silanol-terminated SiO2 (α-cristobalite, (101) face) with 4.9 single ≡Si–OH sites per nm², C atom (in C7H9Ru; bonded to H, 2 C and Ru; one of 4 alike) of the adsorbed product of the step O-H* + Ru(EtCp)(dmpd) → O-Ru(EtCp)* + Hdmpd (dmpd = 2,4-dimethylpentadienyl), coverage 0.61 per nm² by PBEsol ΔSCF on r2SCAN+rVV10 geometries (remark: its lab check passed, but had no case like this; the product may have lower forms) -> C 1s binding energy (referenced to the vacuum level of the adsorbate-free surface, calibrated to one measured line) 290.43 eV